## MgCd<sub>4</sub>Se<sub>5</sub>, slab cut parallel to the (010) plane, about 9 Å thick ({110} on the underlying cubic axes), with S for the outermost Se
PBEsol+D3 results
ionization energy: 6.0 eV

## Hf<sub>4</sub>ZrS<sub>5</sub>Se<sub>5</sub> [Cm, #8]
r²SCAN+D3(BJ) results
calculated widest gap near the Fermi level: 0.979 eV
calculated gap between filled and empty levels: 0.979 eV